Calculated properties

According to r²SCAN, the (110) surface of VFeGa [No. 107] (film thickness 10.0 Å) has a work function of 4.7 eV.
According to PBEsol, the (10-10) surface of La3Pt2NiIn3 [No. 189] (film thickness 19.7 Å) has a work function of 2.9 eV.
At the r2SCAN+rVV10 level, the (100) surface of YNiZn3 [No. 11] (film thickness 12.1 Å) shows a work function of 3.5 eV.
At the PBEsol level, the (101) surface of RhAuIn4 [No. 123] (film thickness 11.1 Å) shows a work function of 4.1 eV.